Calculated properties

r²SCAN run on Ti₃CrPd₁₂ [#123] finished: g(E_F) = 0.45 per eV per atom
r²SCAN+rVV10 run on Au₃Sn₂Bi₂ [#12] finished: g(E_F) = 0.39 per eV per atom
r²SCAN run on GdB₂C₂ [#127] finished: g(E_F) = 0.17 per eV per atom
r²SCAN run on Sc5PdCu4 [P4/mmm] finished: g(E_F) = 0.62 per eV per atom
r²SCAN run on Y4Ir3Ag [P4/mmm] finished: g(E_F) = 0.50 per eV per atom
r²SCAN run on CaCo₂Ga₂B [#123] finished: g(E_F) = 0.31 per eV per atom
r²SCAN run on PrPdHg [#189] finished: g(E_F) = 0.67 per eV per atom
r²SCAN run on LaMgInSn [#47] finished: g(E_F) = 0.44 per eV per atom
r²SCAN run on YRh2Si [Cmcm] finished: g(E_F) = 0.40 per eV per atom
r²SCAN run on Ni₂Rh₂IrPt₂ [#12] finished: g(E_F) = 1.22 per eV per atom
r²SCAN run on SrNi₂P [#166] finished: g(E_F) = 0.49 per eV per atom
r²SCAN run on SrCu2BSe4 [I-42m] finished: g(E_F) = 0.52 per eV per atom
r²SCAN run on Mg3Ru2CuSn3 [P-62m] finished: g(E_F) = 0.41 per eV per atom
r²SCAN run on FeIr₃ [#12] finished: g(E_F) = 0.65 per eV per atom
r²SCAN run on Ti₂Cr₃Fe [#166] finished: g(E_F) = 0.58 per eV per atom
r²SCAN run on YRh₆Ge₄ [#187] finished: g(E_F) = 0.35 per eV per atom
r²SCAN run on YAu₄In₃ [#166] finished: g(E_F) = 0.40 per eV per atom
r²SCAN run on SrAu₆Ga [#166] finished: g(E_F) = 0.21 per eV per atom
r²SCAN run on Y₃Mg₃PdZn₂ [#189] finished: g(E_F) = 1.03 per eV per atom
r²SCAN run on Sr2Cu6Al3 [R-3c] finished: g(E_F) = 0.33 per eV per atom
r²SCAN run on La4GaC [Cmc21] finished: g(E_F) = 0.67 per eV per atom
r²SCAN run on V₃Co₇ [#12] finished: g(E_F) = 0.69 per eV per atom
r²SCAN run on Sr₅Cu₂Zn₅ [#12] finished: g(E_F) = 0.59 per eV per atom
r²SCAN run on CaMg₅Ag₂ [#71] finished: g(E_F) = 0.44 per eV per atom